1. decomposition of adsorbed Rh(cyclo[CCHCHCHCH])(C₂H₄)₂ to adsorbed Rh(C₂H₄)₂ and adsorbed cyclo[CCHCHCHCH] on the Al/Rh termination of RhAl(110): harmonic transition-state theory on RPBE//rev-vdW-DF2 (remark: an adsorbate's ring lies on the surface, and has nearly left its metal) log10 of the forward rate constant in s⁻¹ (200 °C) 10.7, log10 of the forward rate constant in s⁻¹ (300 °C) 11.2, log10 of the forward rate constant in s⁻¹ (400 °C) 11.5
2. outward diffusion of O at the Si/Ti-terminated C54-TiSi2(131) surface, axes a < b < c, 1.4 O atoms/nm², from its most stable site up to 2.15 Å deep to that on the surface: BEEF-vdW on rescaled rev-vdW-DF2 geometries (remark: not checked against measurements; run without spin, though it may be magnetic) overall barrier (without zero-point energy) 0.09 eV
3. rhombohedral perovskite LaAlO₃, aluminum-site vacancy (VAl), total magnetic moment 0 μB for q = -1 and 1 μB for q = -2: DD-r²SCAN (remark: one charge is never the lowest (negative U)) transition level above valence band (-1/-2) 1.49 eV, transition level below conduction band (-1/-2) 4.76 eV
4. 3C-SiC [F-43m], C on Si's site next to a vacancy of Si, 3C polytype, charge -1, spin 3/2, about Cs symmetry, nucleus: C with 1 C at 1.57 Å and 2 Si at 1.89 Å, with the most spin: HSE06 hybrid DFT isotropic ¹³C hyperfine coupling a 44.3 MHz, axial ¹³C hyperfine coupling b (A∥ = a + 2b) 21.6 MHz, net spin on the atom (in its Voronoi cell) 0.718 electrons, net s spin on the atom (in its PAW sphere) 0.031 electrons, net p spin on the atom (in its PAW sphere) 0.367 electrons
5. gas-phase ion-pair formation e⁻ + Mg(NHMe)(NEtMe) → Mg(NEtMe)⁻ + NHMe⁺ (rearranged) + e⁻: ωB97M-V//ωB97X-D3(BJ) (remark: not checked against measurements) thermochemical threshold energy at 0 K 8.03 eV
6. free-standing Hf₀.₅Zr₀.₅O₂ slab (parent phase: antipolar orthorhombic Pbca, orientation: (210), cation layers: 8), Miller indices referred to a 10.0 × 5.2 × 5.1 Å cell, alternating Hf and Zr planes, 3 H₂O adsorbed per 73 Å² cell on each surface: one-shot HSE06 on r²SCAN+rVV10 orbitals and geometries (remark: this method missed its lab check; sensitive to the arrangement of H; the k-mesh can miss a band edge) ionisation energy (from the bulk band edge, face with the higher vacuum level) 7.46 eV, ionisation energy (from the bulk band edge, face with the lower vacuum level) 7.39 eV
7. TaC [Fm-3m], in shear on (110) along [1-10], other stresses relaxed: r2SCAN meta-GGA lowest phonon frequency (over a small supercell's wavevectors without the translations, negative if imaginary, at 7% shear strain) 0.84 THz
8. pristine (1̄11) facet of m-ZrO₂, In atom (bonded to 3 C, and to O of the surface) of intact adsorbed InMe3, coverage = 0.75/nm2: r²SCAN+rVV10 shortest bond length In-C 2.16 Å, longest bond length In-C 2.27 Å, bond length In-O (to the surface) 2.18 Å, height above the adsorbate-free surface's top heavy atom 2.0 Å